Sc3Ru4In in C2/m by hybrid DFT (HSE06) → computed E_g 0.00 eV